Formula  Theory  Remark  Result
PbTe(100) (Fm-3m)/MgF2(100) (P42/mnm) interface  r²SCAN+rVV10  -  W_sep 0.380 J/m^2; shortest nearest-neighbour distance across the interface 2.70 angstrom; interfacial dipole -0.459 eV
GaN/In0.1875Al0.4375Ga0.375N heterostructure on GaN(10−10)  HSE06+SOC  this method failed a lab check: barrier for holes  VBM of GaN relative to In0.1875Al0.4375Ga0.375N 0.105 eV